DFT results

GdNbO<sub>4</sub> (C2/c, No. 15), +1% uniaxial strain along [010]; r2SCAN meta-GGA; volume per atom: 13 Å3/atom
Ga5AlAs4Sb2 (P3m1), +2.4% biaxial strain in the (0001) plane; DFT (PBEsol); calculated E<sub>gap</sub>: 0.0 eV
Sr<sub>2</sub>Ca<sub>4</sub>SeTe<sub>5</sub> (C2/m, No. 12); HSE06 hybrid DFT; volume per atom: 33 Å3/atom
CoIr<sub>2</sub>Ge<sub>4</sub> (C2/m, No. 12); DFT (PBEsol); formation energy from the elements: -0.3 eV atom⁻¹
Ga<sub>2</sub>S<sub>2</sub>Te (I4<sub>1</sub>md, No. 109), +1% uniaxial strain along [100], other dimensions held; SevenNet-l3i5 (machine-learned potential); strain energy: 0.395 meV/atom; axial stress under uniaxial loading (tensile positive): 0.459 GPa
Sr<sub>2</sub>CaBr<sub>6</sub> (C2/m, No. 12); rev-vdW-DF2; formation energy from the elements: -2.4 eV atom⁻¹
TiTa3B4 (Pmm2); vdW-DF3-opt2; density of electronic states g(E) within roughly 0.2 eV on either side of the Fermi level: 0.250 states/eV per atom
1T-TiSe<sub>2</sub>, +0.75% uniaxial strain along [11-20]; rev-vdW-DF2; density of electronic states g(E) within roughly 0.2 eV on either side of the Fermi level: 0.334 states/eV per atom; average Fermi velocity: 3.691 10⁵ m/s; strain energy: 0.289 meV/atom; axial stress under uniaxial loading (tensile positive): 0.753 GPa
alpha-cristobalite SiO<sub>2</sub> (P4<sub>1</sub>2<sub>1</sub>2, No. 92), +3% shear strain between [001] and [110]; PBEsol+D3; electron effective mass m*: 0.60 m_e; vs expt.: SiO2 (amorphous): electron mass = 0.5 m_e (film, tunnelling effective mass, thermally grown thin oxide, Fowler-Nordheim tunnelling)
GaBPAs (R3m, No. 160); optB88-vdW; polycrystalline transverse sound velocity: 3.946 km s⁻¹; Debye temperature derived from elastic moduli: 496.8 K
Fe3N2 (I4/mmm); RPA@PBEsol (remark: doubtful: it includes the strain energy of another functional's geometry); formation energy from the elements: 0.1 eV atom⁻¹
PtPdRb2O4 (Amm2), +2.4% biaxial strain in the (100) plane; DFT (PBEsol); volume per atom: 22 Å3/atom